Within r2SCAN+rVV10, Cs2BiAuF6 (Fm-3m) is found to have a magnetic moment of 0.00 Bohr magnetons per atom.